DFT results

Task: estimate the HSE06 on r2SCAN geometries result for an O atom (bonded to 4 Zn; 4.00 Å from the defect) at interstitial H (charge +1; as a hydroxyl; nearest metals Zn at 2.4 Å, Ga at 2.5 Å, Zn at 2.6 Å, Zn at 2.6 Å and Zn at 2.8 Å) in amorphous Ga-Zn oxide (Ga:Zn = 1:5) (remark: such values missed their lab check; a learned potential made the glass; includes a lasting rearrangement of the glass).
Answer: nuclear quadrupole coupling constant C_Q of ¹⁷O -1.88 MHz

Task: estimate the LAK on r2SCAN geometries result for an O atom (bonded to 1 In and 3 Zn; 3.10 Å from the defect) at an O vacancy (charge 0; the missing O was bonded to 1 In and 3 Zn; nearest metals Zn at 1.7 Å, Zn at 1.8 Å, In at 2.2 Å, Zn at 2.7 Å and In at 3.0 Å) in a-In-Zn-O (cation ratio In:Zn = 1:2) (remark: such values missed their lab check; a learned potential made the glass; it may ionize in a larger cell; includes a lasting rearrangement of the glass).
Answer: nuclear quadrupole coupling constant C_Q of ¹⁷O 2.43 MHz

Task: estimate the HSE06 on r2SCAN geometries result for an O atom (bonded to 1 In and 2 Ga; 3.34 Å from the defect) at interstitial H (charge +1; as a hydroxyl; nearest metals Ga at 2.4 Å, Zn at 2.6 Å, Zn at 2.7 Å, In at 2.7 Å and Ga at 3.0 Å) in non-crystalline In–Ga–Zn oxide with [In]:[Ga]:[Zn] = 2:1:3 (remark: such values missed their lab check; a learned potential made the glass).
Answer: nuclear quadrupole coupling constant C_Q of ¹⁷O 5.06 MHz

Q: What does r2SCAN meta-GGA give for an O atom (bonded to 3 In and 1 Ga at 1.96 to 2.24 Å) in a-In-Ga-O (cation ratio In:Ga = 3:1) (defect-free quenched configuration #8) (remark: such values missed their lab check; a learned potential made the glass)?
A: The nuclear quadrupole coupling constant C_Q of ¹⁷O is -3.08 MHz and the η$_Q$ is 0.14.